PBEsol ΔSCF on r2SCAN geometries run on InGaZnO4 (IGZO) [P2/m], Ag-on-Ga substitution, Ga and Zn ordered in rows, charge -2, atom: Ga with 5 O at 1.87 to 1.99 Å, 3.2 Å from the defect (remark: such values missed their lab check, which had only other elements) finished: core-level Ga 2p binding-energy shift (relative to the perfect crystal) = -1.02 eV